Calculated properties

## tetragonal Al3Ga2P5 [I-4m2]
hybrid DFT (HSE06) results
volume per atom: 20.5 A^3/atom

## Ti2WAl [P4/mmm]
rMS-RPBEl results
volume per atom: 16.2 A^3/atom